## ceria (cerium dioxide), point defect Co_i
HSE06 results
remark: a lower state may be missing; less sure for a partly filled d or f shell; r2SCAN misplaces the host's 4f levels; the host's gap may be too narrow; this method missed its lab check
transition level (2+/4+) above E_v: 0.71 eV
transition level (2+/4+) below E_c: 2.92 eV
double donor level (+/2+) above E_v: 3.19 eV
double donor level (+/2+) below E_c: 0.44 eV

## GaN (gallium(III) nitride), Li_Ga-Al_Ga, N↑ − N↓ equivalent to 2 μB at q = 0 and 1 μB at q = -1
HISS results
remark: this method missed its lab check
acceptor level (-/0) above E_v: 1.00 eV
acceptor level (-/0) below E_c: 3.06 eV

## θ-aluminum oxide in C2/m, point defect Hf_Al, aluminum site having 6 oxygen neighbours, mean distance 1.93 Å, excess of spin-up over spin-down worth 1 μB at charge 0 and 0 μB at charge -1
HISS results
remark: this method missed its lab check
acceptor level (-/0) above E_v: 6.68 eV
acceptor level (-/0) below E_c: 1.15 eV

## h-boron nitride, point defect Mg_B, N↑ − N↓ equivalent to 1 μB at q = 0 and 0 μB at q = -1
DD-r2SCAN results
remark: it has rearranged away from the named sites
acceptor level (-/0) above E_v: 2.46 eV
acceptor level (-/0) below E_c: 4.28 eV

## ZrSiO4 in I41/amd, Sr on Zr's site
HSE06 results
remark: the host's gap may be too narrow
transition level (2-/0) above E_v: 0.87 eV
transition level (2-/0) below E_c: 5.58 eV

## Si2CN4 in Aea2, Mo on C's site
HSE06 results
remark: less sure for a partly filled d or f shell; the host's gap may be too narrow
double acceptor level (2-/-) above E_v: 4.28 eV
double acceptor level (2-/-) below E_c: 1.50 eV

## rhombohedral perovskite LAO, point defect Sn_Al, N↑ − N↓ equivalent to 1 μB at q = 0 and 0 μB at q = -1
DD-r2SCAN results
remark: one charge is never the lowest (negative U)
acceptor level (-/0) above E_v: 5.33 eV
acceptor level (-/0) below E_c: 0.91 eV

## bixbyite indium(III) oxide, V_In-Mo_In, 6-fold O-coordinated In site (mean distance 2.19 Å) and 6-fold O-coordinated In site (mean distance 2.19 Å), total magnetic moment 0 μB for q = +2 and 1 μB for q = +1, metastable configuration for q = +1
r2SCAN results
remark: one charge is never the lowest (negative U); this method missed its lab check
double donor level (+/2+) above E_v: 1.51 eV
double donor level (+/2+) below E_c: 0.16 eV

## HfSiO4 in I41/amd, La on Hf's site next to Si on Hf's site, in its lowest form at each charge
HSE06 results
remark: the pair may not be bound; not checked against measurements
triple acceptor level (3-/2-) above E_v: 5.83 eV
∂(ε(-2/-3) − E_VBM)/∂P: 51 meV/GPa
d[E_C − ε(-2/-3)]/dP: -27 meV/GPa

## Al on P's site in free-standing monolayer phosphorene
HSE06 results
remark: such values missed their lab check
acceptor level (-/0) above E_v: 1.70 eV
acceptor level (-/0) below E_c: -0.10 eV
vacuum-aligned ε(0/-1): -3.76 eV

## zinc-blende boron phosphide, point defect Li_B
G0W0 from r2SCAN + r2SCAN relaxation energies results
remark: not converged with the cell's size; not checked against measurements
donor level (0/+) above E_v: 0.44 eV
acceptor level (-/0) above E_v: 0.84 eV
double acceptor level (2-/-) above E_v: 1.34 eV

## ZnO (zinc(II) oxide), point defect Pd_Zn, minimum-energy configuration at every charge state
HSEsol results
remark: not checked against measurements
donor level (0/+) above E_v: 1.15 eV
∂(ε(+1/0) − E_VBM)/∂P: -11 meV/GPa
d[E_C − ε(+1/0)]/dP: 25 meV/GPa

## ferroelectric LN in R3c, point defect Cl_i
r2SCAN with HSE06 band edges results
remark: a lower state may be missing; the guest may have taken a host atom's site; an unsure finite-size correction; the host's gap is unsure
transition level (3+/5+) above E_v: 1.48 eV
transition level (3+/5+) below E_c: 3.55 eV

## quartz (silicon dioxide) in P3221, Ge_Si-Al_Si, N↑ − N↓ equivalent to 1 μB at q = 0 and 0 μB at q = -1
r2SCAN results
remark: this method missed its lab check
acceptor level (-/0) above E_v: 0.83 eV
acceptor level (-/0) below E_c: 5.78 eV

## 3C-silicon carbide in F-43m, point defect Rh_Si, N↑ − N↓ equivalent to 0 μB at q = +1 and 1 μB at q = 0
HISS results
remark: this method missed its lab check
donor level (0/+) above E_v: 1.90 eV
donor level (0/+) below E_c: 0.86 eV

## Nb adatom on a freestanding 2H-MoS2 monolayer
r2SCAN+rVV10 results
remark: such values missed their lab check
double donor level (+/2+) above E_v: -0.16 eV
double donor level (+/2+) below E_c: 1.93 eV
vacuum-aligned ε(+2/+1): -6.32 eV

## rhombohedral BTO, point defect Pd_i
HSE06 results
remark: a lower state may be missing; less sure for a partly filled d or f shell; the host's gap is unsure; this method missed its lab check
transition level (0/2+) above E_v: 3.09 eV
transition level (0/2+) below E_c: 1.07 eV

## rutile titania, point defect Os_Ti, N↑ − N↓ equivalent to 1 μB at q = +3 and 2 μB at q = +2
HSE06 results
remark: depends on the cell's size
triple donor level (2+/3+) above E_v: 1.19 eV
triple donor level (2+/3+) below E_c: 2.23 eV

## AlN (aluminum nitride), V_Al-Sc_Al, minimum-energy configuration at every charge state
r2SCAN results
remark: not checked against measurements
triple acceptor level (3-/2-) above E_v: 2.33 eV
∂(ε(-2/-3) − E_VBM)/∂P: 7 meV/GPa
d[E_C − ε(-2/-3)]/dP: 35 meV/GPa

## ordered Hf0.5Zr0.5O2 in Pc, point defect Sb_Hf, overall spin moment 1 μB when the defect charge is -2, 0 μB when it is -3, metastable arrangement when it is -3
DD-r2SCAN results
remark: one charge is never the lowest (negative U); the same atoms are lower as another defect
triple acceptor level (3-/2-) above E_v: 5.36 eV
triple acceptor level (3-/2-) below E_c: 0.97 eV

## AlSb (aluminum antimonide), point defect Ag_Al
HSE06 results
remark: spin-orbit coupling matters here, and is left out; may be too deep; less sure for a partly filled d or f shell
double acceptor level (2-/-) above E_v: 0.76 eV
double acceptor level (2-/-) below E_c: 0.99 eV

## AlAs (aluminum arsenide), point defect Ni_Al, minimum-energy configuration at every charge state
HSE06 results
remark: not checked against measurements
double acceptor level (2-/-) above E_v: 1.94 eV
∂(ε(-1/-2) − E_VBM)/∂P: 2 meV/GPa
d[E_C − ε(-1/-2)]/dP: -24 meV/GPa

## α-antimony(III) telluride, point defect Co_Sb
HSE06 results
remark: an unsure finite-size correction; spin-orbit coupling matters here, and is left out; less sure for a partly filled d or f shell; a charge may not be stable; this method missed its lab check
double acceptor level (2-/-) above E_v: 0.40 eV
double acceptor level (2-/-) below E_c: 0.07 eV

## ordered In0.25Al0.75As in P-43m, point defect Fe_Al, atomically ordered alloy
HSE06 results
remark: less sure for a partly filled d or f shell; this method missed its lab check
acceptor level (-/0) above E_v: 0.66 eV
acceptor level (-/0) below E_c: 1.50 eV

## GaP (gallium(III) phosphide), point defect Ir_Ga, N↑ − N↓ equivalent to 0 μB at q = +2 and 1 μB at q = +1
HISS results
remark: this method missed its lab check
double donor level (+/2+) above E_v: 0.24 eV
double donor level (+/2+) below E_c: 2.30 eV

## ordered Ga0.875Al0.125As in F-43m, point defect Au_Ga, alloy with ordered site occupancy, 4a crystallographic site with 4 adjacent arsenic atoms, 2.46 Å away on average
G0W0 from r2SCAN + r2SCAN relaxation energies results
remark: spin-orbit coupling matters here, and is left out; less sure for a partly filled d or f shell; not converged with the cell's size; not checked against measurements
double acceptor level (2-/-) above E_v: 0.99 eV

## wurtzite beryllia in P63mc, point defect Au_Be
G0W0 from r2SCAN + r2SCAN relaxation energies results
remark: spin-orbit coupling matters here, and is left out; less sure for a partly filled d or f shell; an unsure finite-size correction; the host's gap may be too narrow; not converged with the cell's size; not checked against measurements
double donor level (+/2+) above E_v: 1.79 eV
transition level (3-/-) above E_v: 8.82 eV

## ordered AlSb0.125As0.875 in F-43m, point defect Mo_i, atomically ordered alloy
HSE06 results
remark: a lower state may be missing; less sure for a partly filled d or f shell; this method missed its lab check
donor level (0/+) above E_v: 0.93 eV
donor level (0/+) below E_c: 0.73 eV

## an extra Mo atom in amorphous ZrSiO4, mean over cells' lowest sites
PBEsol on r2SCAN geometries results
remark: not checked against measurements; a learned potential made the glass
transition level (4+/5+) above E_v: 1.45 eV

## monoclinic ZrO2 in P21/c, Se on O's site, on the O site with 3 Zr neighbours at a mean 2.09 Å, net spin 0 μB at charge +2 and 1 μB at charge +1, in a metastable form at charge +2
HISS results
remark: it has rearranged away from the named sites; one charge is never the lowest (negative U); this method missed its lab check
double donor level (+/2+) above E_v: 3.29 eV
double donor level (+/2+) below E_c: 2.85 eV

## HfO2 in Pca21, In on Hf's site, net spin 1 μB at charge -2 and 0 μB at charge -3
DD-r2SCAN results
remark: one charge is never the lowest (negative U); the same atoms are lower as another defect
triple acceptor level (3-/2-) above E_v: 5.73 eV
triple acceptor level (3-/2-) below E_c: 1.14 eV

## one excess Rh atom in organosilicate low-k dielectric (SiCOH) with 1/4 of bridges as CH2, cell average, taking the minimum-energy configuration from each cell
r2SCAN+rVV10 on r2SCAN geometries results
remark: not checked against measurements; the glass is a bond-switching model; inside a band
triple donor level (2+/3+) above E_v: -1.23 eV
double donor level (+/2+) above E_v: -0.08 eV